Simulation summary

- amorphous InGaZnO4 cooled from the melt at 3 K/ps, O atom (neighbours Ga at 1.81 Å (which has 4 O), Zn at 2.01 Å (4 O), In at 2.13 Å (5 O); 2.88 Å from the defect) at an O vacancy (charge 0; the missing O was bonded to 1 In and 2 Ga; nearest metals Ga at 1.5 Å, Ga at 1.7 Å, In at 2.4 Å, In at 3.2 Å and Ga at 3.6 Å): r²SCAN with a full core hole (remark: such values missed their lab check; a learned potential made the glass) O K-edge absorption onset shift relative to the same atom without the defect -0.22 eV, O K-edge absorption centroid shift relative to the same atom without the defect 0.01 eV